Simulation summary

* Fe(C₄H₄N₈)(SCN)₂·2H₂O (P1̄): r2SCAN+rVV10 electron DOS effective mass 5.9 mₑ, effective density of states for electrons at room temperature 3.6e+20 per cm³, energy separation between the two lowest conduction bands 1.96 eV, effective mass (holes) 5.8 mₑ, density-of-states mass md* for holes 9.7 mₑ, NV (300 K) 7.6e+20 per cm³
* Al1 Cr1 O6 Sn1 (P4₂nm): r2SCAN+U worst-axis resistivity scaling figure of merit ρ0 × λ 324 ×10⁻¹⁶ Ω m², spin polarization of the current 100 %
* Na3Be2F8 (R-3m): DFT-HSE06 calculated band gap 0.00 eV
* As2 Ba1 Ge1 (C2/c): r2SCAN+rVV10 shifted to the HSE06 gap calculated absorption onset energy minus bandgap 0.34 eV, direct absorption edge (α = 10 μm⁻¹) 2.05 eV, 589 nm absorption coefficient due to k-conserving transitions 14 per μm, photovoltaic efficiency limit of a 0.5 μm film from direct optical transitions 25.0 %
* Fr1 Pb1 Sb1 (C2/m): r2SCAN+rVV10 N_6s(EF) of Pb in states/(eV·Pb atom) 0.034, N_6p(EF) of Pb in states/(eV·Pb atom) 0.084, N_5s(EF) of Sb in states/(eV·Sb atom) 0.005, N_5p(EF) of Sb in states/(eV·Sb atom) 0.21
* Mo1 O6 Sr2 Ta1 (P2₁/c): r2SCAN+U NN Ta–O separation 1.98 Å, NN Mo–O separation 2.11 Å, NN Sr–O separation 2.54 Å
* Au1 Cu6 Zn12 (R3̄): DFT-r2SCAN worst-axis resistivity scaling figure of merit ρ0 × λ 9.43 ×10⁻¹⁶ Ω m²
* Bi2 In3 Sn2 (Immm): r2SCAN+rVV10 average Bader charge of In 0.16 e, average Bader charge of Sn -0.06 e, average Bader charge of Bi -0.18 e